First-principles data

With RPBE on r²SCAN geometries, we obtain for a Mo atom occupying an Al lattice site in AuAl$_{2}$ (space group Fm$\bar{3}$m) (rich limits set by the pure elements or spontaneous vacancies, ignoring other compounds) (remark: not checked against measurements; a moment differs between the k-meshes; may not be converged with the cell's size) a solution energy of Mo under Au-rich conditions, relative to bulk Mo of 2.01 eV and a solution energy of Mo under Al-rich conditions, relative to bulk Mo of 2.63 eV.